Simulation summary

compound & system & functional & mean Bader charge of Lu [e] & mean Bader charge of Hf [e] & mean Bader charge of Zr [e] & mean Bader charge of O [e] \\
\hline
lutetium-doped Hf0.5Zr0.5O2, antipolar orthorhombic phase (Pbca), 6.25% of cation sites doped, 1.56% of oxygen sites vacant as compensation & 0% biaxial strain relative to the polar phase's (111) plane, lowest-energy orientation for this phase, one Hf15Zr15Lu2O63 SQS cell & r²SCAN+rVV10 & 2.21 & 2.73 & 2.69 & -1.36 \\